r²SCAN run on Y12Si5S28 in #143 finished: theoretical electronic band gap = 1.95 eV [experimental value: Y6Si2.5S14 (alloy, hexagonal, P63): band gap 2.4 eV]